Task: estimate the r²SCAN+rVV10 result for the interface between Au(111) and CaTiO3(100).
Answer: interfacial distance 2.32 Å

Task: estimate the r²SCAN+rVV10 result for the interface between RuAl(110) and LaScO3(001).
Answer: interfacial distance 2.19 Å

Task: estimate the r²SCAN+rVV10 result for the interface between Mg(0001) and rutile-type TiO2(101).
Answer: interfacial distance 1.20 Å

Q: What does r²SCAN+rVV10 give for the interface between Cu(111) and Nb2O5(110)?
A: The interfacial distance is 1.94 Å.

Q: What does r²SCAN+rVV10 give for Ni(001) on TaN(110) (rock salt structure)?
A: The interfacial distance is 1.94 Å.

Q: What does r²SCAN+rVV10 give for the interface between Sn(100) and PbF2(110)?
A: The interfacial distance is 2.86 Å.

Q: What does r²SCAN+rVV10 give for the interface between Ga(010) and YOF(0001)?
A: The interfacial distance is 2.11 Å.

Q: What does r²SCAN+rVV10 give for the interface between Ni(111) and NiGe(210)?
A: The interfacial distance is 1.70 Å.

Q: What does r²SCAN+rVV10 give for the interface between Ti(0001) and Ga-terminated Ti2GaC(0001)?
A: The interfacial distance is 2.19 Å.

Task: estimate the r²SCAN+rVV10 result for the interface between Ba(110) and Sr-terminated SrHfO3(010).
Answer: interfacial distance 2.66 Å

Q: What does r²SCAN+rVV10 give for the interface between Pt(111) and Li-terminated LiAlO2(101)?
A: The interfacial distance is 1.91 Å.

Q: What does r²SCAN+rVV10 give for the interface between Au(001) and PbWO4(101)?
A: The interfacial distance is 2.56 Å.

Task: estimate the r²SCAN+rVV10 result for the interface between Ca(111) and YF3(010).
Answer: interfacial distance 2.19 Å

Q: What does r²SCAN+rVV10 give for the interface between AgMg(110) and AlN(11−20)?
A: The interfacial distance is 2.22 Å.

Task: estimate the r²SCAN+rVV10 result for Cd(0001) on BN(0001) (layered boron nitride structure).
Answer: interfacial distance 3.63 Å

Q: What does r²SCAN+rVV10 give for the interface between Pd(001) and Hf-terminated SrHfO3(101)?
A: The interfacial distance is 2.10 Å.

Task: estimate the r²SCAN+rVV10 result for Nb(110) on TaN-ended TaN(11−21) (ε-TaN structure).
Answer: interfacial distance 1.81 Å

Task: estimate the r²SCAN+rVV10 result for the interface between TiN(001) and baddeleyite-type ZrO2(111).
Answer: interfacial distance 1.93 Å

Task: estimate the r²SCAN+rVV10 result for the interface between Co(0001) and BeO(10−10).
Answer: interfacial distance 2.26 Å

Q: What does r²SCAN+rVV10 give for Ag(001) on CaSnO3(001) (orthorhombic perovskite structure)?
A: The interfacial distance is 1.91 Å.

Q: What does r²SCAN+rVV10 give for CuZn(110) on BaO(001) (rock salt structure)?
A: The interfacial distance is 2.76 Å.

Q: What does r²SCAN+rVV10 give for the interface between CuZn(110) and LaScO3(100)?
A: The interfacial distance is 2.27 Å.

Q: What does r²SCAN+rVV10 give for the interface between W(110) and SrO-terminated SrTiO3(001) (remark: the interface didn't stay intact)?
A: The interfacial distance is 2.33 Å.

Task: estimate the r²SCAN+rVV10 result for the interface between TiN(001) and baddeleyite-type HfO2(−111).
Answer: interfacial distance 1.82 Å

Task: estimate the r²SCAN+rVV10 result for Ni(001) on Al2O3(11−20) (corundum structure).
Answer: interfacial distance 1.62 Å

Q: What does r²SCAN+rVV10 give for Al3Sc(111) on CoSi(001) (FeSi structure)?
A: The interfacial distance is 1.90 Å.

Task: estimate the r²SCAN+rVV10 result for Ag(111) on Ti-ended PbTiO3(100) (tetragonal perovskite structure).
Answer: interfacial distance 2.45 Å

Q: What does r²SCAN+rVV10 give for the interface between Pt3Sn(111) and Mg2SiO4(100)?
A: The interfacial distance is 2.27 Å.

Q: What does r²SCAN+rVV10 give for Ba(110) on YOF(0001) (rhombohedral oxyfluoride structure)?
A: The interfacial distance is 2.63 Å.

Task: estimate the r²SCAN+rVV10 result for Cr(110) on ZrSiO4(101) (zircon structure).
Answer: interfacial distance 1.95 Å

Q: What does r²SCAN+rVV10 give for K(110) on MgO(001) (rock salt structure)?
A: The interfacial distance is 3.65 Å.

Task: estimate the r²SCAN+rVV10 result for the interface between Ag(001) and Sb2O3(100).
Answer: interfacial distance 2.56 Å